Simulation summary

an isolated pair of neutral Al and Si atoms (lowest electronic state found, relative to the separate atoms) was studied in scalar-relativistic CCSD(T) (remark: not checked against measurements), where its interatomic potential energy U(r) at r = 1.5 Å equals 7.446 eV, its interatomic potential energy U(r) at r = 1.6 Å equals 4.323 eV, its interatomic potential energy U(r) at r = 1.8 Å equals 0.571 eV, its interatomic potential energy U(r) at r = 2 Å equals -1.344 eV and its interatomic potential energy U(r) at r = 2.2 Å equals -2.223 eV.
a 6-atom Ru cluster on α-cristobalite SiO2(101) with 4.9 single silanols per nm² (lowest flat-lying form) was studied in r2SCAN+rVV10 (remark: the program warned about an electronic state; the flat form isn't level), where its smallest Ru-Ru separation within the cluster equals 2.14 Å, its closest contact with a surface O atom equals 2.15 Å, its total Bader charge of the cluster equals 0.18 e, its cluster-projected net spin moment, Hirshfeld scheme equals 3.8 μ_B and its E_adh (vs. isolated cluster at its as-adsorbed geometry, positive if bound) equals 2.30 eV.
Within harmonic transition-state theory on r2SCAN+rVV10//rev-vdW-DF2, the reaction Al(EtCp)(CH3)* → Al(CH3)* + (EtCp)* on Al/Co-terminated CoAl(110) (remark: the same calculation in rev-vdW-DF2 missed its lab check on barriers; the slab's lower magnetic state isn't used) is found to have a log10(k1/s⁻¹), forward step, T = 200 °C of 6.1, a log10(k1/s⁻¹), forward step, T = 300 °C of 7.3, a log10(k1/s⁻¹), forward step, T = 400 °C of 8.2 and a lg(k_rev/s⁻¹) at 300 °C, site-normalised, unit coverages of 7.2.
Within scalar-relativistic r2SCAN, an isolated pair of neutral Br and Zr atoms (lowest electronic state found, spin-unrestricted) is found to have an expectation value of the S² operator with the atoms 0.3 Å apart of 0.75, an expectation value of the S² operator with the atoms 0.35 Å apart of 0.75, an expectation value of the S² operator with the atoms 0.4 Å apart of 0.75, an expectation value of the S² operator with the atoms 0.45 Å apart of 3.75, an expectation value of the S² operator with the atoms 0.5 Å apart of 0.75 and an expectation value of the S² operator with the atoms 0.6 Å apart of 0.75.